At the HSE level, ordered Sn0.5Ge0.25Si0.25 (I2_12_12_1) (remark: doubtful: the gap is so narrow that the bands may be inverted) shows an average electron effective mass of 0.02 m0.
At the r²SCAN+SOC level, HfMoN2 (Pmmn) (remark: doubtful: it includes the strain energy of another functional's geometry) shows a formation energy from the elements of -1.07 eV/atom.
At the GGA-PBEsol level, Ru2Ni3Ag (P4/mmm) shows a cell volume per atom of 12.4 Å³ per atom.
At the HSE level, ordered In0.75Al0.25P0.5Sb0.5 (P3m1) shows a cell volume per atom of 28.8 Å³ per atom.
At the vdW-DF2 level, SrCuAsF (P4/nmm) shows a bulk elastic modulus of 52 GPa.
At the GGA-PBEsol level, CdHgSe2 (I-42d) (remark: doubtful: two programs disagree under PBEsol) shows an orientation-averaged phonon thermal conductivity at 300 K of 1.422 W/(m K), a κL perpendicular to c at 300 K of 1.452 W/(m K), a c-axis lattice thermal conductivity at 300 K of 1.361 W/(m K) and an average κL at 300 K (isotopically pure) of 1.428 W/(m K).
According to GGA-PBEsol, CsPSSe2 (Immm) (-0.8% uniaxial strain along [100]) has a ΔE vs. the undeformed cell of 0.201 meV/atom and an applied uniaxial stress (σ > 0 for tension) of -0.251 GPa.
At the PET-OMat-S (machine-learned potential) level, La5YAl2C2 (I4/mmm) shows a cell volume per atom of 27.3 Å³ per atom.